DFT results

formation of neutral [Rh(OH)₃(H₂O)₃] and H⁺ from the [Rh(OH)₂(H₂O)₄]⁺ cation in water / r²SCAN-D4/SMD//B3LYP-D4 with no outer waters and a literature proton hydration energy (remark: the same calculation in ωB97M-V/SMD missed its lab check; the method's mean absolute error on like measurements is 4.0 log units) / pKa at 25 °C: 5.5
Mg-doped polar orthorhombic ZrO₂ (Pca2₁) with Mg on 3.12% of cation sites and charge-compensating vacancies on 1.56% of O sites, lattice-matched to the polar phase's (111) plane under -2% biaxial strain, own minimum-energy orientation, cation disorder from a single Zr₃₁MgO₆₃ SQS / HSE06 on r²SCAN+rVV10 geometries (remark: not checked against measurements) / energy relative to the polar Pca21 film: 0.0 meV per formula unit